{"formula": "Sn₂TcO₆", "sg": "#60", "case": "(100) surface plane", "xc": "r²SCAN", "E_surf [J m⁻²]": 1.19}
{"formula": "BaIn₂BiSb", "sg": "#62", "case": "(201) surface plane", "xc": "r2SCAN+rVV10", "E_surf [J m⁻²]": 0.60}